Relaxed structures from a DFT study of the solute Pd on the (111) surface of Cu (Fm-3m); unreconstructed, with the A step (close-packed, with a square microfacet), on the vicinal (557) surface with terraces 12.4 Å wide, one Pd per 7.6 Å of step

They can include metastable forms, forms that only their symmetry keeps from distorting, and reference structures, such as a clean host or a free molecule. Many lattices were held, and may come from another functional.

A slab (83 Cu and 1 Pd atoms), relaxed in PBEsol with the first 42 atoms held:
84
Lattice="7.5721 0 0 3.786 12.5568 0 0 0 23.7" pbc="T T F"
Cu 3.155 8.561 5.507
Cu 5.679 8.561 5.507
Cu 8.203 8.561 5.507
Cu 4.417 10.718 5.866
Cu 6.941 10.718 5.866
Cu 9.465 10.718 5.866
Cu 1.893 0.317 6.224
Cu 4.417 0.317 6.224
Cu 6.941 0.317 6.224
Cu 3.155 2.473 6.583
Cu 5.679 2.473 6.583
Cu 8.203 2.473 6.583
Cu 1.893 4.63 6.942
Cu 4.417 4.63 6.942
Cu 6.941 4.63 6.942
Cu 3.155 6.786 7.301
Cu 5.679 6.786 7.301
Cu 8.203 6.786 7.301
Cu 4.417 8.942 7.659
Cu 6.941 8.942 7.659
Cu 9.465 8.942 7.659
Cu 5.679 11.098 8.018
Cu 8.203 11.098 8.018
Cu 10.727 11.098 8.018
Cu 0.631 0.698 8.377
Cu 3.155 0.698 8.377
Cu 5.679 0.698 8.377
Cu 1.893 2.854 8.736
Cu 4.417 2.854 8.736
Cu 6.941 2.854 8.736
Cu 3.155 5.01 9.094
Cu 5.679 5.01 9.094
Cu 8.203 5.01 9.094
Cu 4.417 7.166 9.453
Cu 6.941 7.166 9.453
Cu 9.465 7.166 9.453
Cu 3.155 9.322 9.812
Cu 5.679 9.322 9.812
Cu 8.203 9.322 9.812
Cu 4.417 11.479 10.171
Cu 6.941 11.479 10.171
Cu 9.465 11.479 10.171
Cu 1.892 1.075 10.509
Cu 4.418 1.075 10.509
Cu 6.941 1.075 10.51
Cu 3.155 3.237 10.862
Cu 5.679 3.237 10.861
Cu 8.203 3.237 10.861
Cu 1.894 5.403 11.237
Cu 4.416 5.403 11.237
Cu 6.941 5.399 11.235
Cu 3.155 7.543 11.613
Cu 5.679 7.54 11.603
Cu 8.203 7.54 11.603
Cu 4.423 9.698 11.951
Cu 6.941 9.703 11.951
Cu 9.459 9.698 11.951
Cu 5.677 11.861 12.31
Cu 8.205 11.861 12.31
Cu 10.727 11.871 12.306
Cu 0.633 1.47 12.641
Cu 3.155 1.468 12.641
Cu 5.677 1.47 12.641
Cu 6.941 3.646 12.983
Cu 1.894 3.652 12.983
Cu 4.416 3.652 12.983
Cu 3.155 5.803 13.428
Cu 5.684 5.799 13.426
Cu 8.198 5.799 13.426
Cu 4.438 7.918 13.744
Cu 6.941 7.947 13.733
Cu 9.444 7.918 13.744
Cu 5.707 10.091 14.096
Cu 8.175 10.091 14.096
Pd 3.155 10.079 14.165
Cu 6.941 12.238 14.43
Cu 4.435 12.262 14.445
Cu 9.447 12.262 14.445
Cu 1.896 1.812 14.768
Cu 4.414 1.812 14.768
Cu 6.941 1.808 14.768
Cu 3.155 3.914 15.044
Cu 5.68 3.911 15.042
Cu 8.202 3.911 15.042

A slab (83 Cu and 1 Pd atoms), relaxed in PBEsol with the first 42 atoms held:
84
Lattice="7.5721 0 0 3.786 12.5568 0 0 0 23.7" pbc="T T F"
Cu 3.155 8.561 5.507
Cu 5.679 8.561 5.507
Cu 8.203 8.561 5.507
Cu 4.417 10.718 5.866
Cu 6.941 10.718 5.866
Cu 9.465 10.718 5.866
Cu 1.893 0.317 6.224
Cu 4.417 0.317 6.224
Cu 6.941 0.317 6.224
Cu 3.155 2.473 6.583
Cu 5.679 2.473 6.583
Cu 8.203 2.473 6.583
Cu 1.893 4.63 6.942
Cu 4.417 4.63 6.942
Cu 6.941 4.63 6.942
Cu 3.155 6.786 7.301
Cu 5.679 6.786 7.301
Cu 8.203 6.786 7.301
Cu 4.417 8.942 7.659
Cu 6.941 8.942 7.659
Cu 9.465 8.942 7.659
Cu 5.679 11.098 8.018
Cu 8.203 11.098 8.018
Cu 10.727 11.098 8.018
Cu 0.631 0.698 8.377
Cu 3.155 0.698 8.377
Cu 5.679 0.698 8.377
Cu 1.893 2.854 8.736
Cu 4.417 2.854 8.736
Cu 6.941 2.854 8.736
Cu 3.155 5.01 9.094
Cu 5.679 5.01 9.094
Cu 8.203 5.01 9.094
Cu 4.417 7.166 9.453
Cu 6.941 7.166 9.453
Cu 9.465 7.166 9.453
Cu 3.155 9.322 9.812
Cu 5.679 9.322 9.812
Cu 8.203 9.322 9.812
Cu 4.417 11.479 10.171
Cu 6.941 11.479 10.171
Cu 9.465 11.479 10.171
Cu 1.893 1.078 10.507
Cu 4.417 1.077 10.506
Cu 6.941 1.078 10.507
Cu 3.154 3.237 10.861
Cu 5.68 3.237 10.861
Cu 8.203 3.238 10.863
Cu 1.895 5.402 11.244
Cu 4.417 5.405 11.234
Cu 6.939 5.402 11.244
Cu 3.154 7.547 11.608
Cu 5.68 7.547 11.608
Cu 8.203 7.561 11.601
Cu 4.417 9.707 11.949
Cu 6.939 9.712 11.95
Cu 9.467 9.712 11.95
Cu 5.678 11.87 12.299
Cu 8.203 11.866 12.3
Cu 10.728 11.87 12.299
Cu 0.631 1.466 12.642
Cu 3.158 1.466 12.64
Cu 5.677 1.466 12.64
Cu 1.9 3.624 12.989
Cu 6.934 3.624 12.989
Cu 4.417 3.652 12.984
Cu 3.188 5.82 13.434
Cu 5.646 5.82 13.434
Pd 8.203 5.816 13.531
Cu 4.417 7.977 13.736
Cu 6.922 8 13.749
Cu 9.484 8 13.749
Cu 3.159 10.113 14.083
Cu 5.676 10.113 14.083
Cu 8.203 10.108 14.084
Cu 4.417 12.23 14.43
Cu 6.944 12.229 14.426
Cu 9.462 12.229 14.426
Cu 1.899 1.778 14.774
Cu 4.417 1.799 14.766
Cu 6.935 1.778 14.774
Cu 3.151 3.905 15.044
Cu 5.683 3.905 15.044
Cu 8.203 3.832 15.095

A slab (83 Cu and 1 Pd atoms), relaxed in PBEsol with the first 42 atoms held:
84
Lattice="7.5721 0 0 3.786 12.5568 0 0 0 23.7" pbc="T T F"
Cu 3.155 8.561 5.507
Cu 5.679 8.561 5.507
Cu 8.203 8.561 5.507
Cu 4.417 10.718 5.866
Cu 6.941 10.718 5.866
Cu 9.465 10.718 5.866
Cu 1.893 0.317 6.224
Cu 4.417 0.317 6.224
Cu 6.941 0.317 6.224
Cu 3.155 2.473 6.583
Cu 5.679 2.473 6.583
Cu 8.203 2.473 6.583
Cu 1.893 4.63 6.942
Cu 4.417 4.63 6.942
Cu 6.941 4.63 6.942
Cu 3.155 6.786 7.301
Cu 5.679 6.786 7.301
Cu 8.203 6.786 7.301
Cu 4.417 8.942 7.659
Cu 6.941 8.942 7.659
Cu 9.465 8.942 7.659
Cu 5.679 11.098 8.018
Cu 8.203 11.098 8.018
Cu 10.727 11.098 8.018
Cu 0.631 0.698 8.377
Cu 3.155 0.698 8.377
Cu 5.679 0.698 8.377
Cu 1.893 2.854 8.736
Cu 4.417 2.854 8.736
Cu 6.941 2.854 8.736
Cu 3.155 5.01 9.094
Cu 5.679 5.01 9.094
Cu 8.203 5.01 9.094
Cu 4.417 7.166 9.453
Cu 6.941 7.166 9.453
Cu 9.465 7.166 9.453
Cu 3.155 9.322 9.812
Cu 5.679 9.322 9.812
Cu 8.203 9.322 9.812
Cu 4.417 11.479 10.171
Cu 6.941 11.479 10.171
Cu 9.465 11.479 10.171
Cu 1.892 1.078 10.51
Cu 4.417 1.081 10.508
Cu 6.942 1.078 10.51
Cu 3.152 3.241 10.866
Cu 5.682 3.241 10.866
Cu 8.203 3.238 10.863
Cu 1.894 5.404 11.24
Cu 4.417 5.405 11.24
Cu 6.94 5.404 11.24
Cu 3.155 7.543 11.608
Cu 5.679 7.543 11.608
Cu 8.203 7.548 11.603
Cu 6.94 9.706 11.95
Cu 9.466 9.706 11.95
Cu 4.417 9.706 11.95
Cu 5.678 11.867 12.301
Cu 8.203 11.866 12.299
Cu 10.728 11.867 12.301
Cu 0.631 1.471 12.648
Cu 3.154 1.47 12.641
Cu 5.68 1.47 12.641
Cu 1.892 3.65 12.992
Cu 4.417 3.652 12.986
Cu 6.942 3.65 12.992
Cu 3.155 5.808 13.437
Cu 5.679 5.808 13.437
Cu 8.203 5.831 13.412
Cu 4.417 7.958 13.736
Cu 6.939 7.961 13.736
Cu 9.467 7.961 13.736
Cu 3.155 10.093 14.081
Cu 5.679 10.093 14.081
Cu 8.203 10.094 14.08
Cu 4.417 12.224 14.425
Cu 6.939 12.224 14.422
Cu 9.467 12.224 14.422
Cu 1.898 1.789 14.769
Cu 4.417 1.785 14.76
Cu 6.936 1.789 14.769
Cu 3.186 3.902 15.06
Cu 5.648 3.902 15.06
Pd 8.203 3.977 15.167

A slab (84 Cu and 1 Pd atoms), relaxed in PBEsol with the first 42 atoms held:
85
Lattice="7.5721 0 0 3.786 12.5568 0 0 0 23.7" pbc="T T F"
Cu 3.155 8.561 5.507
Cu 5.679 8.561 5.507
Cu 8.203 8.561 5.507
Cu 4.417 10.718 5.866
Cu 6.941 10.718 5.866
Cu 9.465 10.718 5.866
Cu 1.893 0.317 6.224
Cu 4.417 0.317 6.224
Cu 6.941 0.317 6.224
Cu 3.155 2.473 6.583
Cu 5.679 2.473 6.583
Cu 8.203 2.473 6.583
Cu 1.893 4.63 6.942
Cu 4.417 4.63 6.942
Cu 6.941 4.63 6.942
Cu 3.155 6.786 7.301
Cu 5.679 6.786 7.301
Cu 8.203 6.786 7.301
Cu 4.417 8.942 7.659
Cu 6.941 8.942 7.659
Cu 9.465 8.942 7.659
Cu 5.679 11.098 8.018
Cu 8.203 11.098 8.018
Cu 10.727 11.098 8.018
Cu 0.631 0.698 8.377
Cu 3.155 0.698 8.377
Cu 5.679 0.698 8.377
Cu 1.893 2.854 8.736
Cu 4.417 2.854 8.736
Cu 6.941 2.854 8.736
Cu 3.155 5.01 9.094
Cu 5.679 5.01 9.094
Cu 8.203 5.01 9.094
Cu 4.417 7.166 9.453
Cu 6.941 7.166 9.453
Cu 9.465 7.166 9.453
Cu 3.155 9.322 9.812
Cu 5.679 9.322 9.812
Cu 8.203 9.322 9.812
Cu 4.417 11.479 10.171
Cu 6.941 11.479 10.171
Cu 9.465 11.479 10.171
Cu 1.891 1.078 10.51
Cu 4.42 1.078 10.51
Cu 6.941 1.077 10.508
Cu 3.155 3.236 10.86
Cu 5.68 3.24 10.866
Cu 8.202 3.24 10.866
Cu 1.892 5.402 11.236
Cu 4.418 5.402 11.236
Cu 6.941 5.403 11.234
Cu 3.155 7.546 11.622
Cu 5.679 7.552 11.602
Cu 8.203 7.552 11.602
Cu 4.418 9.702 11.959
Cu 6.941 9.7 11.961
Cu 9.464 9.702 11.959
Cu 5.678 11.864 12.302
Cu 8.204 11.864 12.302
Cu 10.727 11.865 12.3
Cu 0.63 1.472 12.646
Cu 3.155 1.464 12.639
Cu 5.68 1.472 12.646
Cu 1.894 3.642 12.989
Cu 4.416 3.642 12.989
Cu 6.941 3.649 12.996
Cu 3.155 5.808 13.422
Cu 5.639 5.812 13.389
Cu 8.243 5.812 13.389
Cu 4.42 7.961 13.762
Cu 6.941 7.965 13.767
Cu 9.462 7.961 13.762
Cu 3.155 10.102 14.089
Cu 5.679 10.103 14.092
Cu 8.203 10.103 14.092
Cu 4.417 12.236 14.425
Cu 6.941 12.238 14.425
Cu 9.465 12.236 14.425
Cu 1.887 1.813 14.761
Cu 4.423 1.813 14.761
Cu 6.941 1.82 14.764
Cu 3.155 3.908 15.05
Cu 5.663 3.942 15.086
Cu 8.219 3.942 15.086
Pd 6.941 6.076 15.487

A slab (84 Cu and 1 Pd atoms), relaxed in PBEsol with the first 42 atoms held:
85
Lattice="7.5721 0 0 3.786 12.5568 0 0 0 23.7" pbc="T T F"
Cu 3.155 8.561 5.507
Cu 5.679 8.561 5.507
Cu 8.203 8.561 5.507
Cu 4.417 10.718 5.866
Cu 6.941 10.718 5.866
Cu 9.465 10.718 5.866
Cu 1.893 0.317 6.224
Cu 4.417 0.317 6.224
Cu 6.941 0.317 6.224
Cu 3.155 2.473 6.583
Cu 5.679 2.473 6.583
Cu 8.203 2.473 6.583
Cu 1.893 4.63 6.942
Cu 4.417 4.63 6.942
Cu 6.941 4.63 6.942
Cu 3.155 6.786 7.301
Cu 5.679 6.786 7.301
Cu 8.203 6.786 7.301
Cu 4.417 8.942 7.659
Cu 6.941 8.942 7.659
Cu 9.465 8.942 7.659
Cu 5.679 11.098 8.018
Cu 8.203 11.098 8.018
Cu 10.727 11.098 8.018
Cu 0.631 0.698 8.377
Cu 3.155 0.698 8.377
Cu 5.679 0.698 8.377
Cu 1.893 2.854 8.736
Cu 4.417 2.854 8.736
Cu 6.941 2.854 8.736
Cu 3.155 5.01 9.094
Cu 5.679 5.01 9.094
Cu 8.203 5.01 9.094
Cu 4.417 7.166 9.453
Cu 6.941 7.166 9.453
Cu 9.465 7.166 9.453
Cu 3.155 9.322 9.812
Cu 5.679 9.322 9.812
Cu 8.203 9.322 9.812
Cu 4.417 11.479 10.171
Cu 6.941 11.479 10.171
Cu 9.465 11.479 10.171
Cu 1.894 1.079 10.506
Cu 4.417 1.072 10.518
Cu 6.94 1.079 10.506
Cu 3.154 3.233 10.866
Cu 5.68 3.233 10.866
Cu 8.203 3.239 10.863
Cu 1.896 5.404 11.239
Cu 4.417 5.401 11.236
Cu 6.938 5.404 11.239
Cu 3.163 7.548 11.621
Cu 5.671 7.548 11.621
Cu 8.203 7.541 11.604
Cu 4.417 9.705 11.945
Cu 6.942 9.703 11.944
Cu 9.464 9.703 11.944
Cu 5.682 11.866 12.297
Cu 8.203 11.86 12.336
Cu 10.725 11.866 12.297
Cu 0.631 1.467 12.64
Cu 3.152 1.455 12.656
Cu 5.682 1.455 12.656
Cu 4.417 3.645 12.982
Cu 1.894 3.651 12.985
Cu 6.94 3.651 12.985
Cu 3.161 5.811 13.433
Cu 5.673 5.811 13.433
Cu 8.203 5.805 13.426
Cu 6.948 7.939 13.733
Cu 9.458 7.939 13.733
Cu 4.417 7.97 13.788
Cu 3.108 10.071 14.058
Cu 5.726 10.071 14.058
Cu 8.203 10.082 14.086
Cu 4.417 12.282 14.419
Cu 6.927 12.213 14.474
Cu 9.479 12.213 14.474
Cu 1.897 1.815 14.771
Cu 4.417 1.789 14.774
Cu 6.937 1.815 14.771
Cu 3.159 3.908 15.04
Cu 5.675 3.908 15.04
Cu 8.203 3.916 15.043
Pd 4.417 10.489 16.058

A slab (84 Cu and 1 Pd atoms), relaxed in PBEsol with the first 42 atoms held:
85
Lattice="7.5721 0 0 3.786 12.5568 0 0 0 23.7" pbc="T T F"
Cu 3.155 8.561 5.507
Cu 5.679 8.561 5.507
Cu 8.203 8.561 5.507
Cu 4.417 10.718 5.866
Cu 6.941 10.718 5.866
Cu 9.465 10.718 5.866
Cu 1.893 0.317 6.224
Cu 4.417 0.317 6.224
Cu 6.941 0.317 6.224
Cu 3.155 2.473 6.583
Cu 5.679 2.473 6.583
Cu 8.203 2.473 6.583
Cu 1.893 4.63 6.942
Cu 4.417 4.63 6.942
Cu 6.941 4.63 6.942
Cu 3.155 6.786 7.301
Cu 5.679 6.786 7.301
Cu 8.203 6.786 7.301
Cu 4.417 8.942 7.659
Cu 6.941 8.942 7.659
Cu 9.465 8.942 7.659
Cu 5.679 11.098 8.018
Cu 8.203 11.098 8.018
Cu 10.727 11.098 8.018
Cu 0.631 0.698 8.377
Cu 3.155 0.698 8.377
Cu 5.679 0.698 8.377
Cu 1.893 2.854 8.736
Cu 4.417 2.854 8.736
Cu 6.941 2.854 8.736
Cu 3.155 5.01 9.094
Cu 5.679 5.01 9.094
Cu 8.203 5.01 9.094
Cu 4.417 7.166 9.453
Cu 6.941 7.166 9.453
Cu 9.465 7.166 9.453
Cu 3.155 9.322 9.812
Cu 5.679 9.322 9.812
Cu 8.203 9.322 9.812
Cu 4.417 11.479 10.171
Cu 6.941 11.479 10.171
Cu 9.465 11.479 10.171
Cu 1.893 1.073 10.511
Cu 4.418 1.077 10.509
Cu 6.941 1.077 10.509
Cu 3.155 3.237 10.863
Cu 5.679 3.231 10.867
Cu 8.203 3.237 10.863
Cu 1.893 5.404 11.241
Cu 4.42 5.403 11.238
Cu 6.938 5.403 11.238
Cu 3.158 7.542 11.607
Cu 5.679 7.548 11.637
Cu 8.2 7.542 11.607
Cu 4.418 9.701 11.948
Cu 6.94 9.701 11.948
Cu 9.465 9.704 11.941
Cu 5.679 11.859 12.31
Cu 8.204 11.864 12.302
Cu 10.727 11.864 12.302
Cu 0.63 1.467 12.644
Cu 3.156 1.467 12.644
Cu 5.679 1.451 12.655
Cu 1.893 3.647 12.984
Cu 4.42 3.647 12.984
Cu 6.938 3.647 12.984
Cu 3.162 5.798 13.428
Cu 5.679 5.813 13.439
Cu 8.196 5.798 13.428
Cu 9.465 7.916 13.715
Cu 4.408 7.957 13.78
Cu 6.951 7.957 13.78
Cu 3.196 10.118 14.068
Cu 5.679 10.098 14.082
Cu 8.162 10.118 14.068
Cu 4.422 12.24 14.43
Cu 6.936 12.24 14.43
Cu 9.465 12.201 14.471
Cu 1.893 1.801 14.769
Cu 4.422 1.792 14.772
Cu 6.937 1.792 14.772
Cu 3.158 3.898 15.04
Cu 5.679 3.902 15.042
Cu 8.2 3.898 15.04
Pd 9.465 9.098 15.846
